| Crystal | System | Theory | Remark | Result |
|---|---|---|---|---|
| aqueous-phase reaction of H2O with Ge(OH)F2-GeH3 (Ge cluster model) that breaks the Ge-Ge bond | +3 explicit H2O, pure H2O, associative | LC-ωPBE-D3(BJ)/SMD//B3LYP-D4 | this method missed its lab check | Gibbs free energy of association of the separated reactants into the reactant complex at 25 °C 22.5 kJ/mol; ΔG at 25 °C from the separated reactants to the first transition state (Ge–O bond formation with hydrogen transfer) 52.7 kJ/mol; relative Gibbs energy of intermediate 1 (adduct, 25 °C, separated reactants = 0) 31.9 kJ/mol; free energy of the second transition state (Ge–Ge bond breaking) with respect to the isolated reactants at 25 °C 190.2 kJ/mol; Gibbs energy of the 2nd intermediate with respect to the infinitely separated reactants at 25 °C (bond ruptured, new group attached to the centre) 184.7 kJ/mol; Gibbs free energy of the product complex relative to the separated reactants at 25 °C 23.7 kJ/mol |
| aqueous-phase Si–Cl bond breaking induced by the HF2⁻ ion in Si(SiH3)3–Cl (model cluster for halogen-etched silicon) | 2 additional explicit H₂O, etchant at 1 mol L⁻¹, associative reaction path | ωB97M-V/SMD//B3LYP-D4 | this method missed its lab check | Gibbs free energy of association of the separated reactants into the reactant complex at 25 °C 15.5 kJ/mol; ΔG(separated reactants → intermediate adduct) at 25 °C -12.1 kJ/mol; Gibbs free energy of the product complex relative to the separated reactants at 25 °C -24.3 kJ/mol |
| Mo-O bond breaking by HF(aq) plus H3O⁺(aq) in MoO3 modeled as a MoO2(OH)-OMoO2OH cluster | reactants plus 3 explicit H2O, preformed etchant complex conc. 1 M, incoming group attaches to the metal first | ωB97M-V/C-PCM//B3LYP-D4 | this method missed its lab check; includes the metal's uptake of water; the metal may hold too few waters; forms with a further bridge, which can be much lower, were left out | Gibbs free energy of association of the separated reactants into the reactant complex at 25 °C -3.5 kJ/mol; Gibbs free energy change at 25 °C from the separated reactants to transition state 1 (Mo-F bond-forming step) 14.6 kJ/mol; Gibbs free energy of the first intermediate (bond intact, new non-water ligand on the metal) relative to the separated reactants at 25 °C -44.4 kJ/mol; ΔG(separated reactants → Int2) at 25 °C, with the bond still intact and a new ligand other than water on the metal -16.0 kJ/mol; Gibbs free energy of the product complex relative to the separated reactants at 25 °C -40.5 kJ/mol |
| the aqueous cleavage of the Ge-O bond of Ge(OH)3-OGe(OH)3 (a cluster model of GeO2) by F⁻ | 6 further explicit waters, etchant at 1 mol/L, associative path | ωB97M-V/SMD//B3LYP-D4 | this method missed its lab check | Gibbs free energy of association of the separated reactants into the reactant complex at 25 °C -6.6 kJ/mol; Gibbs free energy change at 25 °C from the separated reactants to transition state 1 (Ge-F bond-forming step) 7.3 kJ/mol; ΔG(separated reactants → intermediate adduct) at 25 °C -21.6 kJ/mol; ΔG of TS2 vs. separated reactants (Ge–O cleavage, 25 °C) 35.8 kJ/mol; Gibbs free energy of the product complex relative to the separated reactants at 25 °C -4.5 kJ/mol |